TASK predicts that the Cl-decorated V_O near the interface between Al₂O₃ and cation-terminated In₀.₅Ga₀.₅As(001) (0.1 Å into the In0.5Ga0.5As from interface 1, the upper cation-terminated (001) face of In0.5Ga0.5As against Al2O3) (remark: one site in one model; includes a wider rearrangement of the stack; its depth differs with its charge; the same calculation in HSE06 missed its lab check) has a +1/-1 trap level above the In₀.₅Ga₀.₅As valence band edge of 0.27 eV.